[r2SCAN] Cu2Ag2In3Sn in Pmm2 (remark: doubtful: it includes the strain energy of another functional's geometry): excess enthalpy over a mechanical mixture of Pmm2 Cu4In3Sn and Pmm2 Ag4In3Sn = 31.66 meV per atom